Within r2SCAN+rVV10, Cs2CoBr4(210) (Pnma) is found to have a surface energy σ of 0.21 J/m2.
Within r2SCAN+rVV10, In8SbAs7(331) (F-43m) is found to have a surface energy σ of 0.80 J/m2.
Within r2SCAN, Cu2SiS3(310) (Cmc21) is found to have a surface energy σ of 0.40 J/m2.
Within r2SCAN, NaFeO2(01-12) (R3) (remark: may be polar) is found to have a surface energy σ of 0.88 J/m2.
Within r2SCAN+D4, tetradymite-type Sb2Te2Se(0001) is found to have a surface energy σ of 0.13 J/m2.
SnNbO3F(001) (Cc) was studied in r2SCAN, where its surface energy σ equals 0.52 J/m2.
Within r2SCAN, NaSrP(102) (Pnma) is found to have a surface energy σ of 0.67 J/m2.
Within r2SCAN, WFe2(10-13) (P63/mmc) is found to have a surface energy σ of 2.91 J/m2.
Within r2SCAN, Cr2(CN2)3(02-21) (R-3c) is found to have a surface energy σ of 0.95 J/m2.
Co9Si4B2(101) (I-42m) was studied in r2SCAN, where its surface energy σ equals 2.41 J/m2.
Nb8Mn12Be3Al(100) (P2/m) was studied in r2SCAN, where its surface energy σ equals 2.44 J/m2.
BiInO3(11-1) (C2/c) was studied in r2SCAN (remark: perhaps lowered by a distortion), where its surface energy σ equals 0.95 J/m2.
Cr2Mn(01-12) (P-3m1) was studied in r2SCAN+rVV10, where its surface energy σ equals 2.26 J/m2.
Within r2SCAN, the (100) surface of spinel MgSc2Se4 (Fd-3m) (another cut) (remark: may be polar) is found to have a surface energy σ of 0.71 J/m2.
Within r2SCAN, the (10-11) surface of Cs2C2 (P-62m) is found to have a surface energy σ of 0.21 J/m2.
C40 NbGe2(11-21) was studied in r2SCAN, where its surface energy σ equals 1.49 J/m2.
AgAs2P(211) (I-42d) was studied in r2SCAN+rVV10 (remark: may be polar), where its surface energy σ equals 0.52 J/m2.
Zn2RhO4(110) (Imma) was studied in r2SCAN, where its surface energy σ equals 1.32 J/m2.
The (031) face of K2CdO(O2) (Cc) was studied in r2SCAN+rVV10 (remark: may be polar), where its surface energy σ equals 0.61 J/m2.
Th2SbON(001) (I-4m2) was studied in r2SCAN+rVV10, where its surface energy σ equals 1.36 J/m2.
The (20-1) surface of BeB10C4 (C2) was studied in r2SCAN, where its surface energy σ equals 2.03 J/m2.
CsAsTe(231) (I-4) was studied in r2SCAN+rVV10 (remark: perhaps lowered by a distortion), where its surface energy σ equals 0.20 J/m2.
Within r2SCAN+rVV10, BaSe2S(130) (Cmm2) is found to have a surface energy σ of 0.56 J/m2.
Within r2SCAN+rVV10, LiBiSe2(210) (Fd-3m) is found to have a surface energy σ of 0.54 J/m2.